DFT results

HSE run on an O vacancy near the interface of amorphous SiO2 on β-Ga2O3(-201), 4.2 Å into the amorphous SiO2 from interface 2, at a site bonded to 2 Si, Fermi level at the VBM of β-Ga2O3, against O2 molecules (remark: one site in one model; not checked against measurements) finished: E_form(q = +2) = -0.50 eV, E_form(q = +1) = 2.65 eV, E_form(q = 0) = 6.00 eV
HSE06 ΔSCF on r2SCAN+rVV10 geometries run on hydroxylated wurtzite ZnO(0001), with 5.6 bridging OH per nm², F atom (in ClF2; bonded to Cl, and to Zn of the surface) of reacted ClF3 (split into ClF2 (on O and Zn) and F (on Zn)), coverage 0.92 per nm² (remark: its lab check passed, but had no case like this; the slab has an unscreened polarization field; the slab's own field lowers the top's lines by roughly 0.2 eV against the substrate's; other products may be lower; less sure, as electrons probably drifted into a level that the hole pulls down) finished: EB(F 1s) (adsorbate-free surface E_vac = 0, calibrated to one experimental line) = 687.40 eV
PBE0-D3(BJ) on r2SCAN+rVV10 geometries run on a-In2O3, one H2 molecule, at one cell's lowest site, centred 2.22 Å from the nearest atom of the undisturbed glass, closest contact H to O 2.10 Å (remark: not checked against measurements; a learned potential made the glass; for the intact gas, which may also react with the glass) finished: dissolution energy (referenced to the free gas, negative if favorable) = 0.53 eV
r2SCAN ΔSCF on r2SCAN+rVV10 geometries run on surface-hydroxylated anatase TiO2(001) (4.7 OH_t/nm²), surface O atom (bonded to O and 2 Ti; 1.3 Å below the adsorbate-free surface's top heavy atom) beside reacted F2 (split into 2 × F (on Ti)), coverage 0.78 per nm² (remark: its lab check passed, but had no case like this; the real surface's full reconstruction is left out; other products may be lower; less sure, as electrons probably drifted into a level that the hole pulls down) finished: EB(O 1s) (adsorbate-free surface E_vac = 0, calibrated to one experimental line) = 538.47 eV, O 1s core-level shift with respect to the substrate line = 2.81 eV, final-state (screening) contribution to the O 1s binding energy shift from the substrate line = 0.45 eV
r2SCAN on r2SCAN+rVV10 geometries run on amorphous InGaZnO4 with 6.9 OH per nm², C atom (in C6H16N2Zr; bonded to 2 H, N and C; one of 2 alike) of the adsorbed product of the step O-H* + O-Zr(NEtMe)3* → (O)2Zr(NEtMe)2* + HNEtMe (earlier: Zr(NEtMe)4 binds at O-H and loses NEtMe as HNEtMe), coverage 0.86 per nm² (remark: one small patch, and a learned potential made the glass; the surface is metastable, as it has a lower form; the product may have lower forms) finished: Bader charge on C in the ground state = 0.53 e, q_Bader(C) with the core hole (hole charge included) = -0.69 e, Bader electrons gained by the adsorbate upon core-hole creation (overestimates the charge transfer) = 0.14, range (max − min) of C 1s shifts over like atoms in the initial-state approximation = 0.07 eV
HSE06 ΔSCF on r2SCAN geometries run on wurtzite gallium nitride (#186), platinum interstitial (Pt_i), charge +4, atom: Ga with 4 N at 1.82 to 2.19 Å, 1 Pt at 2.45 Å and 1 Ga at 2.61 Å, 2.5 Å from the defect (remark: such values missed their lab check, which had only other elements) finished: Ga 2p BE shift vs. pristine crystal = 2.61 eV
ωB97M-V/SMD//B3LYP-D4 run on the aqueous cleavage of the Si-Ge bond of Si(GeH3)2(OH)-GeH3 (a cluster model of SiGe) by F⁻ with NH4⁺, 3 further explicit waters, etchant at 1 mol/L, its parts already together, associative path (remark: this method missed its lab check) finished: electronic energy of the reactant complex relative to the isolated reactants = -47.7 kJ/mol, electronic energy of the first intermediate (adduct) relative to the separated reactants = -37.0 kJ/mol, electronic energy ΔE of the second TS (rupture of the Si–Ge bond) measured from the separated reactants = -22.6 kJ/mol, Eel(INT2, bond cleaved, new group on the center) − Eel(separated reactants) = -26.1 kJ/mol, third-step (H transfer) transition-state electronic energy relative to the reactants at infinite separation = -5.7 kJ/mol, ΔE_elec of the product complex vs. separated reactants = -101.4 kJ/mol
r²SCAN run on (31-41) twin boundary in hcp Hf finished: radius of the largest interstitial hole, to the nearest nucleus = 2.25 Å